DFT results

| Compound | Case | Method | Remark | Result |
|---|---|---|---|---|
| ionization of [Ni(C₃H₂O₄)(H₂O)₄] in water to its conjugate base [Ni(C₃H₂O₄)(OH)(H₂O)₃]⁻ and H⁺ | ligand, in any protonation state: malonate | ωB97M-V/SMD//B3LYP-D4 with no outer waters and a literature proton hydration energy | this method missed its lab check; the method's mean absolute error on like measurements is 4.1 log units | pKa at 25 °C 13.0; standard Gibbs energy of reaction at 25 °C 73.9 kJ/mol |
| monoclinic Hf₀.₅Zr₀.₅O₂, space group P21/c, anion-doped with nitrogen (3.12% of anion sites) and containing 1.56% compensating oxygen vacancies | unstressed, disorder represented by a single Hf₁₆Zr₁₆O₆₁N₂ quasirandom cell | r2SCAN | not checked against measurements | shortest edge of the pseudocubic cell 5.143 Å; middle edge of the pseudocubic cell 5.201 Å; longest edge of the pseudocubic cell 5.316 Å |